Computed values

Formula & Space group & Case & Theory & E$_{surf}$ [J/m²] \\
\hline
(11$\bar{2}$0)-oriented rhombohedral BrCl$_2$ISr$_2$ surface & R3m, #160 & thickness t = 7.2 Å & PET-MAD-S 1.6 (machine-learned potential) & 0.3 \\
(010)-oriented orthorhombic O$_4$SiSn surface & Cmmm, #65 & thickness t = 6.5 Å & PBE & 0.9 \\